Task: estimate the GGA-PBE result for SnBeSe2 (space group R-3m) (remark: doubtful).
Answer: bulk modulus K 69 GPa

Q: What does GGA-PBE give for SnSSe (space group R3m)?
A: The bulk modulus K is 34 GPa.

Q: What does r2SCAN+D3(BJ) give for ordered Cd$_{0.5}$Zn$_{0.5}$Cl$_{2}$ (space group C2/m)?
A: The bulk modulus K is 25 GPa.

Task: estimate the EAM (force field) result for Co$_{4}$PtNi$_{2}$Al (space group R$\bar{3}$m).
Answer: bulk modulus K 185 GPa